Within r2SCAN with spin–orbit coupling + Boltzmann transport, α-WB in I4₁/amd (remark: the same calculation in r2SCAN missed its lab check) is found to have a phonon-limited resistivity at 373 K (along a) of 19.1 μΩ cm, a phonon-limited resistivity at 373 K (along c) of 27.3 μΩ cm and a phonon-limited resistivity at 373 K (averaged over directions) of 21.3 μΩ cm. Within RPBE + Boltzmann transport, CaAg₂ in Imma (remark: the same calculation in r2SCAN missed its lab check) is found to have a phonon-limited resistivity at 373 K (along a) of 7.79 μΩ cm, a phonon-limited resistivity at 373 K (along b) of 14.6 μΩ cm, a phonon-limited resistivity at 373 K (along c) of 10.8 μΩ cm and a phonon-limited resistivity at 373 K (averaged over directions) of 10.3 μΩ cm. Within RPBE + Boltzmann transport, MoCo₂B₄ in Immm (remark: the same calculation in r2SCAN missed its lab check) is found to have a phonon-limited resistivity at 373 K (along a) of 15.9 μΩ cm, a phonon-limited resistivity at 373 K (along b) of 13.7 μΩ cm, a phonon-limited resistivity at 373 K (along c) of 21.6 μΩ cm and a phonon-limited resistivity at 373 K (averaged over directions) of 16.5 μΩ cm. Within PBEsol + Boltzmann transport, tetragonal MoB (remark: the same calculation in r2SCAN missed its lab check) is found to have a phonon-limited resistivity at 373 K (along a) of 16.0 μΩ cm, a phonon-limited resistivity at 373 K (along c) of 21.3 μΩ cm and a phonon-limited resistivity at 373 K (averaged over directions) of 17.5 μΩ cm. Lu₂Ni₂Al in Immm was studied in PBEsol + Boltzmann transport (remark: the same calculation in r2SCAN missed its lab check), where its phonon-limited resistivity at 373 K (along a) equals 15.1 μΩ cm, its phonon-limited resistivity at 373 K (along b) equals 55.6 μΩ cm, its phonon-limited resistivity at 373 K (along c) equals 31.4 μΩ cm and its phonon-limited resistivity at 373 K (averaged over directions) equals 25.9 μΩ cm.